Zr4Cd2O (P-1, No. 2) | r²SCAN+D3(BJ)-ATM | density of states within about 0.4 eV of the Fermi energy 0.755 states/eV per atom
A15 Nb3In, vanadium dopant on a Nb site, 1 in every 24 substituted | DFT-HSE06 | density of states within about 0.4 eV of the Fermi energy 1.047 states/eV per atom
VIrCoGa (F-43m, No. 216), Au dopant on a Co site, 1 in every 8 substituted | DFT-PBEsol | density of states within about 0.4 eV of the Fermi energy 0.715 states/eV per atom | spin polarisation of the electronic states near the Fermi level 42.87 % | total magnetic moment per cell 15.56 μB | maximum local spin moment 1.400 μB
Y5InAl2 (Fmmm, No. 69), neutral Al on the Y site (4-fold site), 32-atom supercell | DFT-HSE06 | density of states within about 0.4 eV of the Fermi energy 0.665 states/eV per atom
Y8Sb3Te4 (C2/m, No. 12) | DFT-r2SCAN | density of states within about 0.4 eV of the Fermi energy 0.464 states/eV per atom
Sc2Co4MgZn (Amm2, No. 38) | DFT-PBEsol | density of states within about 0.4 eV of the Fermi energy 1.012 states/eV per atom | G_Hill 62.65 GPa | Hill Young's modulus EH 162.7 GPa | highest zone-center phonon frequency of the computed cell 360.5 1/cm | mixing energy relative to ScCo2Zn and ScCo2Mg in the Cmcm structure 12.12 meV/atom | Poisson's ratio (Hill) 0.298
LaAg8Zn4 (I4/mmm, No. 139), Mg dopant on an Ag site (12-fold site), Mg doping level: 6.25% | r²SCAN+rVV10+SOC | density of states within about 0.4 eV of the Fermi energy 0.386 states/eV per atom
Pd3In (Pm-3m, No. 221), Ta dopant on an In site, 1 in every 8 substituted | DFT-PBEsol | density of states within about 0.4 eV of the Fermi energy 0.648 states/eV per atom
PdAl2 (Fm-3m, No. 225), Co dopant on a Pd site, 1 in every 8 substituted | WC | density of states within about 0.4 eV of the Fermi energy 0.426 states/eV per atom
Zr3NbCo8 (Cm, No. 8), neutral Zr on the Co site (site 4 of 4), 36-atom supercell | DFT-HSE06 | density of states within about 0.4 eV of the Fermi energy 0.742 states/eV per atom
Ta12VMo11C4N12 (I4mm, No. 107) | DFT-r2SCAN | density of states within about 0.4 eV of the Fermi energy 0.415 states/eV per atom
Hf5Zr2N2 (C2/m, No. 12), B dopant on a N site, 1 in every 8 substituted | DFT-HSE06 | density of states within about 0.4 eV of the Fermi energy 0.646 states/eV per atom
La3Ir2 (R-3, No. 148), Sr dopant on a La site (10-fold site), Sr doping level: 11.1% | DFT-HSE06 | density of states within about 0.4 eV of the Fermi energy 0.526 states/eV per atom
W4Mo5 (I4/mmm, No. 139) | DFT-r2SCAN | density of states within about 0.4 eV of the Fermi energy 0.544 states/eV per atom
Ta3Nb8 (C2/m), neutral Ta-on-Nb antisite (next to 3 Nb and 5 Ta), 33-atom cell | DFT-PBEsol | density of states within about 0.4 eV of the Fermi energy 1.369 states/eV per atom
Y2PtAl6Ge4 (R-3m, No. 166), As dopant on a Ge site (7-fold site), 1 in every 16 substituted | BEEF-vdW | density of states within about 0.4 eV of the Fermi energy 0.260 states/eV per atom
TaReSi (P31m) | DFT-r2SCAN | density of states within about 0.4 eV of the Fermi energy 0.527 states/eV per atom
Mo2S2TeSe (Imm2, No. 44) | DFT-r2SCAN | density of states within about 0.4 eV of the Fermi energy 0.557 states/eV per atom
Mg2Ir5GaB2 (P4/mbm, No. 127) | DFT-HSE06 | density of states within about 0.4 eV of the Fermi energy 0.198 states/eV per atom
Ni5Sn7 (I4mm, No. 107) | DFT-PBEsol | density of states within about 0.4 eV of the Fermi energy 0.452 states/eV per atom
BaSn2Ge2 (I4/mmm, No. 139), neutral Ba vacancy defect, 25-atom supercell | DFT-HSE06 | density of states within about 0.4 eV of the Fermi energy 0.358 states/eV per atom
RhSn2 (I4/mcm, No. 140) | DFT-HSE06 | density of states within about 0.4 eV of the Fermi energy 0.290 states/eV per atom
MgNi4Zn (F-43m), Ag substituting for Zn, 1 in 4 | SCAN | density of states within about 0.4 eV of the Fermi energy 0.900 states/eV per atom
YAlGe (I4/mmm, No. 139), Cd dopant on an Al site, 1 in every 10 substituted | DFT-PBEsol | density of states within about 0.4 eV of the Fermi energy 0.399 states/eV per atom
Sc2PAs (R-3m, No. 166) | DFT (LDA) | density of states within about 0.4 eV of the Fermi energy 0.162 states/eV per atom
Mn2Pd9Ag (P4/mmm, No. 123) | BEEF-vdW | density of states within about 0.4 eV of the Fermi energy 0.879 states/eV per atom | spin polarisation of the electronic states near the Fermi level -7.91 % | maximum local spin moment 4.001 μB
Hf2NbSiC4 (Pmc21), neutral Hf vacancy (site 1 of 2), 32-atom cell | DFT-PBEsol (remark: doubtful: the average over energy may be far from the value at the Fermi level itself, and can even change the other way) | density of states within about 0.4 eV of the Fermi energy 0.238 states/eV per atom
Ru3RhAl4 (P4/mmm, No. 123), Sn dopant on an Al site (next to 4 Rh and 4 Ru), 1 in every 16 substituted | DFT-r2SCAN (remark: doubtful) | density of states within about 0.4 eV of the Fermi energy 0.520 states/eV per atom
Sc5Te8 (C2/m, No. 12), P dopant on a Te site (site 2 of 3), 1 in every 16 substituted | OFR2 | density of states within about 0.4 eV of the Fermi energy 0.385 states/eV per atom
Ti2Co5Ag3 (P3m1) | MS1 | density of states within about 0.4 eV of the Fermi energy 0.737 states/eV per atom | spin polarisation of the electronic states near the Fermi level -30.30 % | maximum local spin moment 1.981 μB
TaCo4Cu (F-43m), neutral Co vacancy, 24-atom cell | DFT-HSE06 (remark: doubtful: the run may have ended in a false, metastable or unconverged electronic or spin state) | density of states within about 0.4 eV of the Fermi energy 0.386 states/eV per atom | spin polarisation of the electronic states near the Fermi level -18.78 % | total magnetic moment per cell 24.03 μB | maximum local spin moment 1.977 μB
BaAgBi (P-6m2), neutral Kr interstitial, 24-atom cell | DFT-HSE06 | density of states within about 0.4 eV of the Fermi energy 0.090 states/eV per atom